{"formula": "MoVC2", "sg": "P-3m1", "case": "(10-10) surface, 7.4 Å slab", "xc": "r2SCAN+D3(BJ)-ATM", "γ_surf [J/m²]": 2.42}
{"formula": "Sc5Al3N8", "sg": "P-4", "case": "neutral O interstitial, 32-atom cell", "xc": "B3PW91", "theoretical largest Eg near the Fermi energy [eV]": 4.046, "theoretical E_gap (HOMO-LUMO) [eV]": 4.046}
{"formula": "SrPdRuGe2", "sg": "I-4m2", "case": "(100) surface, 8.4 Å slab", "xc": "rMS-RPBEl", "vacuum work function [eV]": 3.71}
{"formula": "Cd5SSeTe3", "sg": "Cm", "xc": "PBEsol", "remark": "without LO-TO splitting", "highest Γ-point phonon frequency [1/cm]": 259}